With HSE06, we obtain for Ge2STe in Cm, No. 8 (+1% equibiaxial strain in (001)) a volume of 24.8 Å³/atom.

With PBEsol, we obtain for InAl4AsSb4 in R3m, No. 160 (-0.75% axial strain in the [11-20] direction) a lowest optical phonon at the zone centre (negative if imaginary) of 29.25 cm⁻¹.

Calculations on In3Al2As5 in I-4m2 with r2SCAN yield an elastic constant C33 of 94.63 GPa, an elastic constant C44 of 44.32 GPa, a Poisson's ratio (Hill average) of 0.275, a Vickers hardness (empirical estimate) of 5.190 GPa, a longitudinal speed of sound in a polycrystal of 4.743 km/s and a transverse speed of sound in a polycrystal of 2.643 km/s.

With rSCAN, we obtain for InAl6Sb3As4 in C2/m, No. 12 (remark: doubtful: it includes the strain energy of another functional's geometry) a formation energy of -0.12 eV/atom.

Calculations on Sc3Sb2Se in Immm, No. 71 ([100] axis strained by -3.6%, remaining dimensions unchanged) with MGGAC yield a density of states within about 0.2 eV of the Fermi level of 0.332 states/eV per atom.

Calculations on magnesite (magnesium carbonate) in R-3c, No. 167 (pressurized to 5 GPa) with r2SCAN yield a change in volume of -3.850 %.

With HSE06, we obtain for ZrCo2Sb2 in I4/mmm, No. 139 a formation energy of -0.05 eV/atom.

Calculations on TiIrPtNi in Pmmm, No. 47 with HSE06 yield a formation energy of -0.78 eV/atom.

With MS2, we obtain for YGa2Ge2 in P-3m1 (on the lattice of YAl2Ge2) a density of states within about 0.2 eV of the Fermi level of 0.348 states/eV per atom.

Calculations on Sc4NS3 in Cmmm, No. 65 with PBEsol (remark: without LO-TO splitting) yield a highest zone-center phonon of 422 cm-1.

With PBEsol, we obtain for PbZn4SeTe4 in I4/mmm, No. 139 a volume of 23.9 Å³/atom.

With HSE06, we obtain for HfMoCo4 in F-43m a volume of 12.3 Å³/atom.

With optB88-vdW, we obtain for Rb2CaThS4 in P2/m, No. 10 a volume of 28.8 Å³/atom.

With PBEsol, we obtain for RbSnP in R3m, No. 160 a volume of 30.7 Å³/atom.

Calculations on Sr4SiGeO8 in F222 with r2SCAN+D3(BJ)-ATM yield a formation energy of -3.02 eV/atom.

Calculations on ScAu4Sn in F-43m, No. 216 with PBEsol yield a density of states within about 0.4 eV of the Fermi level of 0.563 states/eV per atom, a shear modulus (Hill average) of 16.56 GPa, a Young's modulus (Hill average) of 47.62 GPa, an elastic constant C11 of 134.8 GPa, an elastic constant C12 of 123.3 GPa and an elastic constant C44 of 32.48 GPa.